[scalar-relativistic r2SCAN] isolated neutral Na–Bi atom pair, pair potential normalized to the Coulomb repulsion of the bare nuclei, lowest electronic state obtained (remark: not checked against measurements; lacks spin-orbit coupling, which matters here): screening function (0.9 Å apart) = 0.0131, screening function (1 Å apart) = 0.00933, screening function (1.1 Å apart) = 0.00663, screening function (1.2 Å apart) = 0.00476, screening function (1.3 Å apart) = 0.00347, screening function (1.4 Å apart) = 0.00256
[rev-vdW-DF2] Al3Ta in I4/mmm, (110) surface, outer planes as cut: AlTa/Al2/AlTa/Al2 at depths of 0.0/1.4/2.7/4.1 Å, axes: 3.8 × 3.8 × 8.6 Å (remark: not checked against measurements): work function = 4.49 eV [measured: Al3Ta (phase not stated): work function 3 eV (1500 K, approximate)]
[transition-state theory on rev-vdW-DF2//r2SCAN+rVV10] clean molybdenum (110) surface, reaction MoO2Cl2 → MoO2Cl* + Cl* at a full inhibitor layer of ethanol (bound by EtOH → C2H5O* + ½ H2; 5.9 per nm²), at a gas pressure of 10 Pa, in a 1.54 nm² simulation cell (remark: not checked against measurements; from a constrained structure, not a true saddle; the adsorbed precursor is ionized, so this holds only at about one per cell; the inhibitors move aside, over an unknown barrier; the top may be a constrained point on the way into the layer; with estimated vibrations): log10 of the net rate per site in s⁻¹, ignoring competing reactions (250 °C) = 3.4, log10 of the net rate per site in s⁻¹, ignoring competing reactions (400 °C) = 2.5, log10 of the net rate per site in s⁻¹, ignoring competing reactions (550 °C) = 1.1
[r2SCAN on r2SCAN+rVV10 geometries] non-crystalline La2Si2O7, reaction La-O + H2O → La-OH + H-O of one molecule with one La-O bond, one scissile bond of 2.16 Å selected for a low-lying transition state, with 6 O around the target La and 3 La around the leaving O, whose other bonds are at 127° and 138° to it (remark: the same calculation in r2SCAN+rVV10 missed its lab check on reaction energies; a learned potential made the glass; other bonds change too; the search is unsure in glasses with a metal; the attacked bond doesn't fully break): reaction energy (from the free gas and the empty glass, negative if favourable) = -0.82 eV
[r2SCAN+rVV10] clean tungsten (110) surface, reaction [C2H3O2]* + Mo(MeCp)(CO)2(NO) → [C2H3O2]Mo(MeCp)(CO)(NO)* + CO (Mo(MeCp)(CO)2(NO) = dicarbonyl(methylcyclopentadienyl)(nitrosyl)molybdenum) at a full inhibitor layer of acetic acid (bound by AcOH → C2H3O2* + ½ H2; 7.4 per nm²), surface cell area 1.48 nm² (remark: an unconfirmed saddle): reacting Mo-O distance at the transition state = 2.26 Å, reacting Mo-C distance at the transition state = 2.32 Å
[optB88-vdW//rev-vdW-DF2] loss of one Br atom from adsorbed MoO2Br2 to the surface, forming MoO2Br* and Br*, on Si-terminated MoSi2(112) in the tetragonal phase (remark: the same calculation in rev-vdW-DF2 missed its lab check): activation barrier from the adsorbed reactant = 0.15 eV, energy of the transition state relative to the gas-phase reactant = -2.95 eV
[r2SCAN on r2SCAN+rVV10 geometries] clean (100) facet of the cubic polymorph of TaN (distorted structure), Cl atom (bonded to Mo, and to Ta of the surface; one of 2 alike) of intact adsorbed MoO2Cl2, adsorption density 0.65 nm⁻² (remark: the thin slab distorts; the surface is metastable, as it has a lower form): Bader charge of Cl (ground state) = -0.66 e, Bader charge of Cl (with the core hole, counting its charge) = -0.03 e, adsorbate's gain of Bader electrons with the core hole (which overstates the charge transfer) = 0.57
[scalar-relativistic PBE0] an isolated pair of neutral Sr and Pt atoms, lowest electronic state found, relative to the separate atoms (remark: not checked against measurements; lacks spin-orbit coupling, which matters here): interaction energy (1.1 Å apart) = 146.7 eV, interaction energy (1.2 Å apart) = 91.35 eV, interaction energy (1.3 Å apart) = 56.68 eV, interaction energy (1.4 Å apart) = 34.63 eV, interaction energy (1.5 Å apart) = 20.52 eV, interaction energy (1.6 Å apart) = 11.49 eV
[r2SCAN+rVV10] selenium ad-atom on a free-standing single sheet of hexagonal BN (remark: such values missed their lab check): transition level above valence band (0/-1) = 3.14 eV, transition level relative to the vacuum level (0/-1) = -2.90 eV
[DFT-r2SCAN] amorphous InGaZnO_x (In/Ga/Zn molar ratio 1/1/2), O atom (of a hydroxyl; neighbours Zn at 1.95 Å (which has 4 O), Ga at 2.04 Å (5 O), In at 2.62 Å (4 O); H at 0.981 Å; 0.98 Å from the defect) at interstitial H (charge -1; as a hydroxyl; nearest metals Zn at 2.4 Å, Ga at 2.6 Å, Ga at 2.7 Å, Zn at 3.0 Å and Ga at 3.0 Å) (remark: such values missed their lab check; a learned potential made the glass; metals trap two of the electrons, and in HSE06 such forms are almost never as stable as charge +1): quadrupole coupling C_Q of ¹⁷O = -5.94 MHz, field-gradient asymmetry η = 0.74
[ωB97X-D3(BJ)] gaseous GeMeCl3⁻, doublet, anion of: trichloro(methyl)germane: Ge-C distance = 1.966 Å, shortest Ge-Cl distance (center to ligand) = 2.236 Å, longest Ge-Cl distance (center to ligand) = 2.389 Å, smallest C-Ge-Cl angle = 96 degrees, largest C-Ge-Cl angle = 101 degrees, smallest Cl-Ge-Cl angle = 102 degrees
[r2SCAN + Landauer transport] hcp Ru(0001) / 7.1 O atoms per nm² / fcc Rh(111) junction, ordered bottom → top, strained ≤0.3%, close-packed directions in parallel (remark: this method missed its lab check on sharp joins of pure metals; an idealized interface; it has moments that may be an artifact): specific resistance = 0.622 fΩ m², mean electron reflection probability (incident from the lower Ru) = 49.0 %, mean electron reflection probability (incident from the upper Rh) = 59.8 %, Landauer conductance per area = 0.8745 ×10¹⁵ S/m²
[r2SCAN+rVV10] Si(100)-(2×1):Cl with one Cl per dimer atom, etch step (*Si)2SiCl2 + HF(g) → (*Si)SiCl2F + *SiH (HF breaking the Si-Si back bond; once the site has reacted with 1 Cl2), cell area 1.18 nm² (remark: includes the strain of a crowded layer; its k-points omit Γ, so the gap may be too wide): highest occupied level of the slab (before the step, relative to vacuum) = -6.17 eV, lowest unoccupied level of the slab (before the step, relative to vacuum) = -4.55 eV
[scalar-relativistic LDA] an isolated pair of neutral Fe and Te atoms, lowest electronic state found, spin-unrestricted (remark: unlike r2SCAN's): net number of unpaired spins (1.4 Å apart) = 0.00
[r2SCAN+rVV10] initially bare InP(110), after adsorbing 6.1 HBr per nm², reaction HBr(g) → HBr(surface, split or whole), 1.47 nm² cell (remark: this method missed its lab check on metals; a rebuilt layer, which a real surface needn't reach): mean reaction energy (from zero up to this coverage) = -1.51 eV, mean reaction energy (from 4.1 per nm² up to this coverage) = -0.66 eV
[ωB97M-V without VV10//ωB97X-D3(BJ)] gaseous Mo(OMe)4, name: tetramethoxomolybdenum (remark: a ground state's spin is unsure): dipole moment = 0.01 D
[optB88-vdW//r2SCAN+rVV10] clean platinum (111) surface, MoO2Cl2 adsorbed on a full inhibitor layer of bis(dimethylamino)dimethylsilane (bound by SiMe2(NMe2)2 → SiC6H17N2* + ½ H2; 1.2 per nm²), less one molecule per cell,, surface cell area 1.67 nm² (remark: not checked against measurements): molecular adsorption energy (negative if bound) = -1.10 eV
[HSE06 (relaxed in HSE06)] N on O's site in amorphous In-Ga-Zn oxide (In:Ga:Zn = 1:4:1), at an O site originally bonded to Zn at 1.96 Å, Zn at 1.98 Å, Ga at 2.02 Å, In at 2.17 Å (remark: a learned potential made the glass; not checked against measurements, and a related check on crystals missed; one site in one model): reaction energy of filling the O vacancy (negative if favourable) (from ½N2, charge 0 when empty and -1 when filled, Fermi level at the conduction band minimum) = -0.29 eV, reaction energy of filling the O vacancy (negative if favourable) (from ½N2, charge +2 when empty and -1 when filled, Fermi level at the conduction band minimum) = -0.70 eV
[RPBE on rescaled r2SCAN geometries] MoP in P-6m2, #187, free-standing 1.75 nm thick (0001) film, 11-atomic-layer slab, Mo termination on both surfaces, ordered N overlayer adsorbed on the upper one at a coverage of 5.5 atoms/nm², 300 K, current ∥ [1-100] (remark: not checked against measurements): ballistic conductance per width = 10.4 G₀/nm, ballistic conductance per cross-sectional area = 0.459 ×10¹⁵ S/m², ratio to the bulk's ballistic conductance per area = 0.768, ratio to the bulk's conductivity (at the same constant relaxation time) = 0.414, ratio to the clean film's ballistic conductance (along the same crystal direction) = 0.757
[r2SCAN-D4//PBE0-D3(BJ)] gas-phase reaction [Hf(NHMe)4]2 → 2 Hf(NHMe)4 (remark: not checked against measurements): dissociation enthalpy at 298 K = 151.5 kJ/mol
[transition-state theory with Eckart tunneling on r2SCAN-D4//ωB97X-D3(BJ)] the gas-phase ligand exchange InCl3 + Al(C2H5)3 → In(C2H5)Cl2 + Al(C2H5)2Cl (remark: not checked against measurements; in ωB97M-V at 300 °C it's limited by collisions, so only an upper bound; part of the path wasn't followed, so the barrier may be higher; overstated, as the saddle lies below the reactants): log10 of the rate constant in cm³ molecule⁻¹ s⁻¹ (100 °C, high-pressure limit) = -9.6, log10 of the rate constant in cm³ molecule⁻¹ s⁻¹ (200 °C, high-pressure limit) = -9.5, log10 of the rate constant in cm³ molecule⁻¹ s⁻¹ (300 °C, high-pressure limit) = -9.5, log10 of the rate constant in cm³ molecule⁻¹ s⁻¹ (400 °C, high-pressure limit) = -9.5
[HSE06 (relaxed in HSE06)] H at an interstitial site in a-In2O3 (remark: a learned potential made the glass; not checked against measurements; leaves out levels buried in the valence band; some of its traps are shallow in r2SCAN, and may ionise in a larger cell): standard deviation over sites of the filled Kohn-Sham defect level (charge -1, as a hydroxyl beside two trapped electrons) = 0.24 eV
[ωB97M-V//ωB97X-D3(BJ)] SiF2Cl + Br⁻ channel of DEA to gaseous SiF2ClBr (remark: not checked against measurements): thermochemical threshold energy at 0 K = 0.91 eV
[r2SCAN+rVV10//rev-vdW-DF2] the reaction cyclo[CH2CH2CH2CH2CH2CH2CHCH]* → cyclo[CH2CH2CH2CHCH2CH2CHCH]* + H* on Ir(211) (remark: not checked against measurements): reaction energy (each species adsorbed separately) = -0.49 eV
[scalar-relativistic PBE0] isolated neutral O–Te atom pair, lowest-energy electronic solution found, head-on encounter, energy as E_CM (remark: not checked against measurements): distance of closest approach (at 1 eV) = 1.446 Å, distance of closest approach (at 3 eV) = 1.401 Å, distance of closest approach (at 10 eV) = 1.297 Å, distance of closest approach (at 30 eV) = 1.145 Å, distance of closest approach (at 100 eV) = 0.925 Å, distance of closest approach (at 300 eV) = 0.688 Å
[TASK on r2SCAN geometries] SiGe (F-43m) with Al replacing 1.56% of the Ge atoms (3.7×10²⁰ cm⁻³), ordered alloy, periodically repeated neutral dopants, lattice constants fixed at the undoped r2SCAN values, no SOC (remark: not checked against measurements): dopant scattering potential for holes (rms matrix element times cell volume, between states 0.49 Å⁻¹ apart and 0.26 eV from the band edge) = 48 eV Å³
[ωB97M-V//ωB97X-D3(BJ)] electron-attachment-induced dissociation of vapor-phase (CF3)2C=CH2 into CF3C(CF2)CH2⁻ and neutral F, parent molecule: hexafluoroisobutene (remark: not checked against measurements): thermochemical threshold energy at 0 K = 3.67 eV
[DFT-r2SCAN] a-InGaO (In:Ga = 1:2), Ga atom (bonded to 4 O; 2.93 Å from the defect) at interstitial H (charge -1; as a hydroxyl; nearest metals In at 2.6 Å, In at 2.8 Å, Ga at 2.9 Å, Ga at 3.0 Å and Ga at 3.4 Å) (remark: not checked against measurements; a learned potential made the glass; metals trap two of the electrons, and in HSE06 such forms are almost never as stable as charge +1; without the cell's charged background, about 0.2 eV higher per unit of positive charge; with the core hole its sign may differ): initial-state Ga 1s binding-energy shift (relative to its element's mean in the defect-free film) = -0.46 eV, initial-state Ga 1s binding-energy shift (relative to the same atom without the defect) = -0.22 eV
[ωB97M-V//ωB97X-D3(BJ)] gaseous MoCl5(SH), name: pentachloro(sulfanyl)molybdenum: S 3p share of the orbital emptied by vertical ionization = 64 %, Cl 3p share of the orbital emptied by vertical ionization = 28 %, Mo 4d share of the orbital emptied by vertical ionization = 7 %, root-mean-square radius of the orbital emptied by vertical ionization = 2.0 Å
[LAK on r2SCAN geometries] InGaZnO4 (R3m) containing 3.1×10²¹ cm⁻³ of W_Zn defects (25% of Zn sites), periodically doped crystal, Ga and Zn segregated by layer, neutral dopants in a C_s configuration, cell held at the pristine r2SCAN size and shape, no spin-orbit interaction (remark: not checked against measurements): computed band gap of the undoped host = 1.981 eV
[optB88-vdW//rev-vdW-DF2] the reaction cyclo[C(C(CH)(CH2))CCHC(CH3)CHCH]* + O* → cyclo[C(C(CH)(CH2))CCHC(CH2)CHCH]* + OH* on Ru(10-15) (remark: the same calculation in rev-vdW-DF2 missed its lab check): activation barrier from the separately adsorbed reactants = 1.73 eV
[PBEsol + Landauer transport] the (22-41)[1-100] symmetric tilt grain boundary in AlB2-type TiB2 (remark: the same calculation in r2SCAN missed its lab check on pure metals' clean boundaries): specific resistance = 2.98 fΩ m², mean electron reflection probability = 50.5 %, Landauer conductance per area = 0.1697 ×10¹⁵ S/m²